Computed values

The etch step (*O)Si(CH3)3 + HF(g) + HF(g) → (*O)SiF(CH3)2 + CH4(g) + HF(g) (HF replacing CH3, with a second HF as the proton's relay) on tetragonal α-cristobalite SiO₂(101) slab covered by 2.4 OSi(CH3)3 and 2.4 OH per nm² (1.63 nm² surface cell) was studied in r2SCAN+rVV10, where its ΔE_ZPE for the barrier measured from the adsorbed state equals -0.02 eV, its ZPE correction to ETS (referenced to separated reactants) equals 0.13 eV, its zero-point-energy correction to the reactant co-adsorption energy before reaction equals 0.15 eV and its zero-point vibrational energy correction to the overall reaction energy, separated reactants to separated products equals 0.03 eV.